DFT results

[RPBE//r²SCAN+rVV10] clean Si(001)-(2×1) with its surface layer replaced by Ge, neutral In atom on Si's site, 2.36 nm² cell (remark: r2SCAN+rVV10 missed its lab check; includes a rearrangement of the surface; may include the trapping of the dopant's carrier): segregation energy from the ninth atomic layer to the fourth atomic layer (under a dimer row) (negative if favourable) = -0.31 eV